r2SCAN with semicore states gives an O atom (bonded to 3 Ga at 1.83 to 1.95 Å) (the highest in coupling of 3 such) in In-Ga-O in the amorphous phase (In:Ga at. ratio 1:5) (undefected host, quenched structure no. 7) (remark: such values missed their lab check; a learned potential made the glass; the sign means little, as η is near 1) a quadrupole coupling C_Q of ¹⁷O of 5.70 MHz. HSE06 on r2SCAN geometries predicts that an O atom (bonded to 3 Ga; 3.54 Å from the defect) at an O vacancy holding one H (charge +1; as H on metal; the missing O was bonded to 3 Ga; nearest metals Ga at 1.8 Å, Ga at 1.8 Å, Ga at 2.0 Å, Zn at 2.9 Å and Ga at 3.0 Å) in Ga-Zn-O in the amorphous phase (Ga:Zn at. ratio 5:1) (remark: such values missed their lab check; a learned potential made the glass; the sign means little, as η is near 1) has a quadrupole coupling C_Q of ¹⁷O of 3.81 MHz. HSE06 on r2SCAN geometries predicts that an O atom (bonded to 3 In and 1 Ga; 3.04 Å from the defect) at interstitial H (charge -1; as a hydroxyl; nearest metals In at 2.1 Å, In at 2.4 Å, In at 2.4 Å, In at 2.7 Å and In at 2.8 Å) in In-Ga-O in the amorphous phase (In:Ga at. ratio 2:1) (remark: such values missed their lab check; a learned potential made the glass; the structure isn't a minimum in HSE06; it may ionize in a larger cell; metals trap two of the electrons, and in HSE06 such forms are almost never as stable as charge +1) has a quadrupole coupling C_Q of ¹⁷O of -1.62 MHz. r2SCAN gives an O atom (neighbours Ga at 1.78 Å (which has 3 O), Ga at 1.88 Å (5 O), Ga at 2.01 Å (5 O); 2.45 Å from the defect) at an O vacancy holding one H (charge +1; as H on metal; the missing O was bonded to 2 Ga; nearest metals Ga at 1.8 Å, Ga at 2.0 Å, Ga at 2.7 Å, In at 3.3 Å and In at 3.6 Å) in In-Ga-O in the amorphous phase (In:Ga at. ratio 1:2) (remark: such values missed their lab check; a learned potential made the glass) a quadrupole coupling C_Q of ¹⁷O of 4.21 MHz and a field-gradient asymmetry η of 0.62. LAK on r2SCAN geometries gives an O atom (bonded to 1 In and 3 Zn; 3.20 Å from the defect) at interstitial H (charge +1; as a hydroxyl; nearest metals In at 2.5 Å, Zn at 2.5 Å, Zn at 2.6 Å, Zn at 2.8 Å and Zn at 2.8 Å) in amorphous In-Zn oxide (In:Zn = 1:5) (remark: such values missed their lab check; a learned potential made the glass; includes a lasting rearrangement of the glass; the sign means little, as η is near 1) a quadrupole coupling C_Q of ¹⁷O of 3.25 MHz. LAK on r2SCAN geometries gives an O atom (bonded to 3 In and 1 Ga; 3.54 Å from the defect) at an O vacancy holding one H (charge +1; as H on metal; the missing O was bonded to 3 In and 1 Ga; nearest metals In at 2.1 Å, In at 2.3 Å, In at 2.3 Å, Ga at 2.4 Å and Ga at 3.7 Å) in a-In–Ga–Zn–O with cation ratio In:Ga:Zn = 3:2:1 (remark: such values missed their lab check; a learned potential made the glass) a quadrupole coupling C_Q of ¹⁷O of 4.53 MHz. HSE06 on r2SCAN geometries gives an O atom (bonded to 2 In, 1 Ga and 1 Zn; 2.76 Å from the defect) at an O vacancy holding two H (charge 0; as two H on metals; the missing O was bonded to 1 In and 2 Ga; nearest metals Ga at 2.0 Å, In at 2.1 Å, Ga at 2.5 Å, In at 3.0 Å and Ga at 3.4 Å) in amorphous In-Ga-Zn oxide (In:Ga:Zn = 2:3:1) (remark: such values missed their lab check; a learned potential made the glass) a quadrupole coupling C_Q of ¹⁷O of 5.01 MHz. LAK on r2SCAN geometries predicts that an O atom (bonded to 2 In and 2 Zn at 1.95 to 2.31 Å) in a-In–Ga–Zn–O with cation ratio In:Ga:Zn = 5:1:6 (undefected host, quenched structure no. 6) (remark: such values missed their lab check; a learned potential made the glass) has a quadrupole coupling C_Q of ¹⁷O of -2.70 MHz. LAK on r2SCAN geometries predicts that an O atom (bonded to 1 In and 3 Zn at 1.93 to 2.17 Å) in a-In–Ga–Zn–O with cation ratio In:Ga:Zn = 2:1:3 (undefected host, quenched structure no. 4) (remark: such values missed their lab check; a learned potential made the glass) has a quadrupole coupling C_Q of ¹⁷O of -1.15 MHz. r2SCAN with semicore states gives an O atom (bonded to 3 In and 1 Zn at 1.91 to 2.23 Å) in In-Zn-O in the amorphous phase (In:Zn at. ratio 5:1) (undefected host, quenched structure no. 6) (remark: such values missed their lab check; a learned potential made the glass; the sign means little, as η is near 1) a quadrupole coupling C_Q of ¹⁷O of 0.73 MHz. r2SCAN gives an O atom (bonded to 1 Ga and 2 Zn; 3.34 Å from the defect) at interstitial H (charge -1; as H on metal; nearest metals Ga at 1.5 Å, Zn at 2.8 Å, Zn at 2.9 Å, Ga at 3.1 Å and Ga at 3.2 Å) in Ga-Zn-O in the amorphous phase (Ga:Zn at. ratio 1:1) (remark: such values missed their lab check; a learned potential made the glass; usually not the lowest form at this charge; the sign means little, as η is near 1) a quadrupole coupling C_Q of ¹⁷O of -3.95 MHz and a field-gradient asymmetry η of 1. r2SCAN gives an O atom (bonded to 2 Ga and 1 Zn; 3.07 Å from the defect) at an O vacancy (charge +2; the missing O was bonded to 1 In, 2 Ga and 1 Zn; nearest metals In at 2.4 Å, Ga at 2.5 Å, Zn at 2.7 Å, Ga at 2.8 Å and Zn at 3.2 Å) in amorphous In-Ga-Zn oxide (In:Ga:Zn = 1:4:1) (remark: such values missed their lab check; a learned potential made the glass; includes a lasting rearrangement of the glass) a quadrupole coupling C_Q of ¹⁷O of 4.70 MHz and a field-gradient asymmetry η of 0.37. LAK on r2SCAN geometries gives an O atom (bonded to 5 Zn at 1.96 to 2.26 Å) in amorphous Ga-Zn oxide (Ga:Zn = 1:2) (defect-free, quenched sample 5) (remark: such values missed their lab check; a learned potential made the glass) a quadrupole coupling C_Q of ¹⁷O of -1.45 MHz. r2SCAN gives an O atom (of a hydroxyl; neighbours Zn at 2.01 Å (which has 5 O), Ga at 2.06 Å (6 O); H at 0.967 Å; 0.97 Å from the defect) at interstitial H (charge -1; as a hydroxyl; nearest metals Zn at 2.5 Å, Ga at 2.5 Å, Zn at 2.5 Å, Ga at 2.7 Å and Zn at 3.0 Å) in a-In–Ga–Zn–O with cation ratio In:Ga:Zn = 1:3:6 (remark: such values missed their lab check; a learned potential made the glass; metals trap two of the electrons, and in HSE06 such forms are almost never as stable as charge +1; includes a lasting rearrangement of the glass) a quadrupole coupling C_Q of ¹⁷O of -6.82 MHz and a field-gradient asymmetry η of 0.81. r2SCAN with semicore states gives an O atom (bonded to 2 In and 1 Ga at 1.80 to 2.25 Å) in amorphous In-Ga-Zn oxide (In:Ga:Zn = 1:2:1) (defect-free, quenched sample 7) (remark: such values missed their lab check; a learned potential made the glass) a quadrupole coupling C_Q of ¹⁷O of 6.17 MHz. LAK on r2SCAN geometries gives an O atom (bonded to 2 In and 1 Zn; to 2 In and 2 Zn without the defect; 3.08 Å from the defect) at an O vacancy (charge +2; the missing O was bonded to 3 In and 1 Zn; nearest metals In at 2.3 Å, In at 2.3 Å, In at 2.6 Å, Zn at 2.7 Å and In at 3.3 Å) in In-Zn-O in the amorphous phase (In:Zn at. ratio 2:1) (remark: such values missed their lab check; a learned potential made the glass; includes a lasting rearrangement of the glass) a quadrupole coupling C_Q of ¹⁷O of 5.19 MHz. r2SCAN with semicore states gives an O atom (bonded to 1 In and 2 Zn at 1.92 to 2.05 Å) in amorphous In-Ga-Zn oxide (In:Ga:Zn = 1:3:2) (defect-free, quenched sample 6) (remark: such values missed their lab check; a learned potential made the glass) a quadrupole coupling C_Q of ¹⁷O of 4.73 MHz. LAK on r2SCAN geometries predicts that an O atom (bonded to 1 In and 3 Zn; 2.75 Å from the defect) at an O vacancy holding one H (charge -1; as H on metal; the missing O was bonded to 1 In and 3 Zn; nearest metals Zn at 1.9 Å, Zn at 2.1 Å, In at 2.3 Å, Zn at 2.4 Å and Zn at 2.8 Å) in In-Zn-O in the amorphous phase (In:Zn at. ratio 1:2) (remark: such values missed their lab check; a learned potential made the glass; it may ionize in a larger cell; metals trap two of the electrons, and in HSE06 such forms are almost never as stable as charge +1) has a quadrupole coupling C_Q of ¹⁷O of 1.68 MHz. LAK on r2SCAN geometries gives an O atom (bonded to 3 Ga at 1.84 to 2.20 Å) in amorphous Ga2O3 (defect-free, quenched sample 5) (remark: such values missed their lab check; a learned potential made the glass) a quadrupole coupling C_Q of ¹⁷O of 4.39 MHz. LAK on r2SCAN geometries gives an O atom (bonded to 1 In, 1 Ga and 1 Zn; 3.95 Å from the defect) at an O vacancy (charge +2; the missing O was bonded to 1 In, 1 Ga and 1 Zn; nearest metals Zn at 1.9 Å, In at 2.2 Å, Zn at 2.5 Å, Ga at 3.1 Å and Zn at 3.4 Å) in amorphous InGaZnO4 (cooled at 270 K/ps) (remark: such values missed their lab check; a learned potential made the glass; includes a lasting rearrangement of the glass) a quadrupole coupling C_Q of ¹⁷O of 4.71 MHz. LAK on r2SCAN geometries predicts that an O atom (bonded to 4 Zn; 3.70 Å from the defect) at an O vacancy holding two H (charge +2; as one H on metal and a hydroxyl; the missing O was bonded to 2 Ga and 1 Zn; nearest metals Ga at 1.7 Å, Zn at 2.0 Å, Ga at 2.9 Å, Zn at 3.0 Å and Ga at 3.3 Å) in amorphous Ga-Zn oxide (Ga:Zn = 1:5) (remark: such values missed their lab check; a learned potential made the glass; the sign means little, as η is near 1) has a quadrupole coupling C_Q of ¹⁷O of -3.44 MHz. LAK on r2SCAN geometries predicts that an O atom (bonded to 1 Ga and 2 Zn; 3.12 Å from the defect) at an O vacancy (charge 0; the missing O was bonded to 4 Zn; nearest metals Zn at 1.6 Å, Zn at 1.7 Å, Zn at 1.8 Å, Zn at 1.8 Å and Ga at 3.5 Å) in amorphous In-Ga-Zn oxide (In:Ga:Zn = 1:1:4) (remark: such values missed their lab check; a learned potential made the glass) has a quadrupole coupling C_Q of ¹⁷O of 2.88 MHz. r2SCAN with semicore states gives an O atom (bonded to 2 Ga and 1 Zn at 1.83 to 1.99 Å) (the higher in coupling of 2 such) in amorphous Ga-Zn oxide (Ga:Zn = 2:1) (defect-free, quenched sample 4) (remark: such values missed their lab check; a learned potential made the glass) a quadrupole coupling C_Q of ¹⁷O of 5.60 MHz. LAK on r2SCAN geometries predicts that an O atom (bonded to 1 In and 2 Ga; 3.69 Å from the defect) at interstitial H (charge -1; as a hydroxyl; nearest metals Ga at 2.3 Å, Ga at 2.5 Å, In at 2.5 Å, In at 3.2 Å and In at 3.2 Å) in In-Ga-O in the amorphous phase (In:Ga at. ratio 1:1) (remark: such values missed their lab check; a learned potential made the glass; metals trap two of the electrons, and in HSE06 such forms are almost never as stable as charge +1; includes a lasting rearrangement of the glass) has a quadrupole coupling C_Q of ¹⁷O of 4.24 MHz.